Crystal; Symmetry; measured; Functional; Remark; Energy of formation [eV per atom]
ZrTi5N6; P-3m1, No. 164; -; DFT-HSE06; doubtful: it includes the strain energy of another functional's geometry; -1.81
Mg5S4Se; I4/mmm; -; DFT-PBEsol; -; -1.44
MgSc3O; Pm-3m, No. 221; -; TM; -; -1.29
Au4ZrS4; I-42m; -; DFT-HSE06; -; -0.38
MgWO4; I41/a; MgWO4 (P2/c): formation enthalpy = -345.2 kcal/mol, or -2.495 eV/atom (298 K); DFT (LDA); -; -2.71
LuInGa; P-6m2, No. 187; -; BEEF-vdW; -; -0.32
Mg6IrRh2; P-3m1; -; PET-OMAD-S (machine-learned potential); -; -0.28
Au3SbSeTe3; R3m; -; DFT-HSE06; -; 0.06
ordered Cd0.25Hg0.75Te; Pmm2, No. 25; -; DFT (LDA); doubtful: it includes the strain energy of another functional's geometry; -0.15
Au3Cu; P63/mmc; Au3Cu (phase not stated): formation enthalpy = -16.1 kJ/mol (298 K); r2SCAN+rVV10; -; -0.01
Ni6BSn2; Fm-3m, No. 225; -; BLYP; -; -0.06
CaBa2Br6; R-3m, No. 166; -; DFT-r2SCAN; doubtful: it includes the strain energy of another functional's geometry; -2.47